First-principles data

compound & system & functional & remark & mean lateral stress (at the highest normal stress, tension positive) [GPa] & shear stress on the boundary plane (at the highest normal stress) [GPa] \\
\hline
Te substituting for Cu at the Σ9 (221)[1-10] symmetric tilt grain boundary in fcc Cu & one Te atom per 0.39 nm² of boundary, pulled along its normal at 0 K with the lateral lattice held, 80-site bicrystal 5.1 Å across at its narrowest with boundaries 12 Å apart & r²SCAN & less sure, as a step didn't converge; a rearranged structure's, as it gave way in part first, so it may depend much on the loading steps & 9.2 & 0.5 \\